Task: estimate the LC-ωPBE-D3(BJ)/SMD//B3LYP-D4 result for HF$_{2}$⁻-mediated Si–Ge bond scission in the SiGe model cluster SiH(GeH$_{3}$)$_{2}$-GeH$_{3}$ in water (microsolvated by 3 extra waters, 1 mol/L etchant, associative route) (remark: this method missed its lab check; the change with temperature is unreliable; rough, as its top isn't a saddle; ωB97M-V's barriers for Ge and SiGe are far above those from measured etch rates).
Answer: log10 of the Eyring rate per bond in s⁻¹ (80 °C, 1 mol/L of etchant) -5.8

Q: What does RPBE + transition-state theory with a kT/h prefactor give for an As dangling bond (backed by one Al, one Ga and one In) near the interface of Al2O3 on As-terminated In0.5Ga0.5As(001) (1.0 Å into the In0.5Ga0.5As from interface 2, the lower As-terminated (001) face of In0.5Ga0.5As against Al2O3, total charge 0, reaction: As-H → bare As + H in a nearby bond) (remark: one path at one site in one model; the bonds that change differ from those named; not checked against measurements)?
A: The log10 of the zero-point-corrected forward rate per second (at 125 °C) is -2.0 and the log10 of the zero-point-corrected forward rate per second (at 400 °C) is 4.3.

Q: What does LAK on r2SCAN geometries give for an O atom (bonded to 2 Ga and 2 Zn at 1.86 to 2.27 Å) in low-density a-InGaZnO$_{4}$ (ρ = 5.24 g/cm³) (undefected host, quenched structure no. 7) (remark: such values missed their lab check; a learned potential made the glass)?
A: The quadrupole coupling C_Q of ¹⁷O is 2.84 MHz.

Task: estimate the binary-encounter-Bethe (BEB) theory on Hartree-Fock orbitals with an ωB97M-V threshold result for gaseous SiH3(NEtMe) (name: (ethylmethylamino)silane) (remark: not checked against measurements).
Answer: total electron-impact ionization cross section at 70 eV 14.4 Å², total electron-impact ionization cross section at 100 eV 14.0 Å², total electron-impact ionization cross section at 200 eV 10.9 Å², total electron-impact ionization cross section at 500 eV 6.34 Å² and total electron-impact ionization cross section at 1000 eV 3.82 Å²

Q: What does r2SCAN on r2SCAN+rVV10 geometries give for an m-HfO$_{2}$ (100) slab in vacuum (P21/c, 6 cation layers) (2 substitutional (NH)_O per 27 Å² of each surface) (remark: not checked against measurements; sensitive to the arrangement of H)?
A: The magnitude of the difference between its faces' vacuum levels is 0.00 eV.

Task: estimate the TASK result for an O vacancy with added F near the interface of SiO2 on Si0.75Ge0.25(001) strained to Si (at a depth of 1.8 Å in amorphous SiO$_{2}$ from interface 1) (remark: one site in one model; shallow levels aren't counted; its depth differs with its charge).
Answer: stable charge with the Fermi level at the VBM of Si0.75Ge0.25 1 e and stable charge with the Fermi level at the CBM of Si0.75Ge0.25 -1 e

Task: estimate the HSE06 result for oxygen-vacancy–nitrogen complex near the interface of an amorphous HfO$_{2}$ film on amorphous InGa$_{3}$Zn$_{2}$O$_{8}$ (at a depth of 2.5 Å in amorphous InGa$_{3}$Zn$_{2}$O$_{8}$ from interface 1) (remark: one site in one model; the glass itself may hold the carrier; includes a wider rearrangement of the stack; its depth differs with its charge; this method missed its lab check).
Answer: transition level above valence band of amorphous InGa3Zn2O8 (+4/+1) 2.30 eV and transition level above valence band of amorphous InGa3Zn2O8 (+4/0) 2.30 eV

Task: estimate the ωB97M-V//r2SCAN+rVV10 result for the reaction In* + 3 F* + 3 Hacac(g) → In vacancy + In(acac)3(g) + 3 HF(g) at a top In atom (originally bonded to 6 F) on InF$_{3}$(01$\bar{1}$2) (1.17 nm² supercell) (remark: r2SCAN+rVV10 missed its lab check on which materials etch).
Answer: overall reaction energy per atom removed 3.08 eV

Q: What does r2SCAN-D4//ωB97X-D3(BJ) give for the gas-phase ion-pair formation e⁻ + Se(SiMe3)F → SeF⁻ + SiMe3⁺ + e⁻ (remark: not checked against measurements)?
A: The thermochemical threshold energy at 0 K is 7.37 eV.

Q: What does PBE0-D3(BJ) give for gaseous SbMe2(OSiMe3)?
A: The Sb-C distance (centre to ligand) is 2.140 Å, the Sb-O distance (centre to ligand) is 1.969 Å, the intrinsic atomic orbital charge on the central Sb is 1.00 e and the Bader charge on the central Sb is 1.37 e.

Task: estimate the rev-vdW-DF2 result for the reaction CH3NH* → CH3N* + H* on Mo(111) (remark: not checked against measurements).
Answer: reaction energy (each species adsorbed separately) -0.31 eV

Q: What does PBEsol on rescaled r2SCAN geometries give for a self-supporting film (orientation (111), thickness 0.43 nm) of ruthenium monoaluminide in Pm$\bar{3}$m (thickness 5 atomic layers, two Al-terminated surfaces, T = 300 K, I ∥ [1$\bar{2}$1]) (remark: not checked against measurements; functionals differ widely on its moments)?
A: The ballistic conductance per width is 4.16 G₀/nm, the ballistic conductance per cross-sectional area is 0.751 ×10¹⁵ S/m², the ratio to the bulk's ballistic conductance per area is 0.546 and the ratio to the bulk's conductivity (at the same constant relaxation time) is 0.342.